In2Ga3P2Sb3 in R3m | GGA-PBEsol | lowest optical phonon at the zone centre (negative if imaginary): 28.86 cm⁻¹ | mean lattice thermal conductivity at 300 K: 7.500 W/(m K) | lattice thermal conductivity across the c axis at 300 K: 8.931 W/(m K) | mean lattice thermal conductivity at 300 K with a single isotope of each element: 7.571 W/(m K)
Cs2AlF5 in P4/mmm | HSE | lowest optical phonon at the zone centre (negative if imaginary): 50.88 cm⁻¹
GaB4As4Sb in Imm2 | PET-MAD-S 1.6 (machine-learned potential) | lowest optical phonon at the zone centre (negative if imaginary): 85.33 cm⁻¹
In3Bi2 in P-3m1 | GGA-PBEsol | lowest optical phonon at the zone centre (negative if imaginary): 41.97 cm⁻¹
Na2HgCl4 in Cmmm | r²SCAN+D3(BJ) | lowest optical phonon at the zone centre (negative if imaginary): 44.19 cm⁻¹ | mean electronic relative permittivity: 2.956 | long-wavelength refractive index (mean over directions): 1.719
TeSe3O12 in P2, +3% shear strain between [001] and [010] | r²SCAN | lowest optical phonon at the zone centre (negative if imaginary): 77.15 cm⁻¹ | mean electronic relative permittivity: 4.468 | long-wavelength refractive index (mean over directions): 2.114
GaIn4As3P2 in R3m, at 1 GPa | GFN1-xTB (tight binding) | lowest optical phonon at the zone centre (negative if imaginary): 11.05 cm⁻¹
Cd2Zn4S3Se3 in P3m1 | PET-MAD-S 1.6 (machine-learned potential) | lowest optical phonon at the zone centre (negative if imaginary): 25.77 cm⁻¹
ScTeBr in C2/m | r²SCAN+D3(BJ) | lowest optical phonon at the zone centre (negative if imaginary): 30.76 cm⁻¹
Nb3Co4Cu in I4/mmm | MACE-MPA-0 (machine-learned potential) | lowest optical phonon at the zone centre (negative if imaginary): 97.69 cm⁻¹
CsIrSe2 in P63/mmc | DFT-LDA | lowest optical phonon at the zone centre (negative if imaginary): 35.62 cm⁻¹
RuAl2 in Fddd, -1% biaxial strain in the (100) plane | MACE-MPA-0 (machine-learned potential) | lowest optical phonon at the zone centre (negative if imaginary): 131.5 cm⁻¹